Computed values

1. BiSb7 (space group R3m): GGA-PBEsol compression modulus 43 GPa
2. ScPt2Zn (space group I4/mmm, #139): HSE06 compression modulus 169 GPa
3. Na2HgSnSe3S (space group P1): GGA-PBEsol compression modulus 25 GPa
4. SrPbSe2 (space group R-3m, #166): PET-MAD-S 1.6 (machine-learned potential) compression modulus 47 GPa
5. ZnMoN2 (space group P63/mmc, #194): SevenNet-0 (machine-learned potential) compression modulus 359 GPa
6. Sc2Al3 (space group P4/m, #83): PET-MAD-S 1.6 (machine-learned potential) compression modulus 78 GPa
7. CoPdNi2N (space group P4/mmm, #123): r²SCAN (remark: not the ground state; doubtful) compression modulus 216 GPa
8. SnCSi6 (space group P-42m, #111): PET-OMAD-S (machine-learned potential) compression modulus 95 GPa
9. Ti2WAl3 (space group Cmmm, #65): GGA-PBEsol compression modulus 143 GPa
10. Cs3AgTe (space group P63/m): SevenNet-0 (machine-learned potential) compression modulus 10 GPa
11. HfMnGa (space group I4mm, #107): GGA-PBEsol compression modulus 161 GPa
12. B5P2AsBi2 (space group C2, #5): PET-OMat-S (machine-learned potential) compression modulus 115 GPa
13. BaGa2O4 (space group P21, #4): GGA-PBEsol compression modulus 75 GPa
14. Cd5BeS4Se2 (space group Pmm2, #25): GGA-PBEsol compression modulus 61 GPa
15. SrAgSi (space group P63/mmc): PET-OMat-S (machine-learned potential) compression modulus 47 GPa
16. Zn2GeSiN4 (space group I-4, #82): GAM compression modulus 167 GPa
17. SrSbAsO6 (space group P312, #149): SevenNet-0 (machine-learned potential) compression modulus 98 GPa
18. Ba3Hg2Cd2As4 (space group P-3m1, #164): MACE-MPA-0 (machine-learned potential) compression modulus 38 GPa
19. ScZn4Al (space group F-43m, #216): SevenNet-0 (machine-learned potential) compression modulus 80 GPa
20. YBiCu2O4 (space group P-3m1, #164), 1 + 1 superlattice: SevenNet-l3i5+D3(BJ) (machine-learned potential) compression modulus 107 GPa
21. Ba2AgAuO4 (space group C2/m, #12): GGA-PBEsol compression modulus 81 GPa
22. MoNi6Al (space group P4/mmm): PET-OMat-S (machine-learned potential) compression modulus 199 GPa
23. ZrV3 (space group Fm-3m, #225): PET-MAD-S 1.6 (machine-learned potential) compression modulus 119 GPa
24. TiTaW2Mo4 (space group R-3m): GGA-PBEsol compression modulus 261 GPa
25. MgY2GeN4 (space group I-42m): vdW-DF-cx compression modulus 99 GPa
26. TiPt4 (space group I4/m): GGA-PBEsol compression modulus 263 GPa
27. Ti3V3Mo2WCo3 (space group Imm2, #44): SevenNet-0 (machine-learned potential) compression modulus 204 GPa
28. Y3IrCu2Al3 (space group P-62m): PET-OMat-S (machine-learned potential) compression modulus 86 GPa
29. BaTaNbF6 (space group P312, #149): PET-MAD-S 1.6 (machine-learned potential) compression modulus 72 GPa
30. K2AuBi (space group Cmcm, #63): PET-OMAD-S (machine-learned potential) compression modulus 16 GPa
31. La3Y3Zn3AlIn2 (space group Imm2, #44): MACE-MPA-0 (machine-learned potential) compression modulus 52 GPa
32. TiNb2Sb (space group P42/mmc, #131): MACE-MPA-0 (machine-learned potential) compression modulus 173 GPa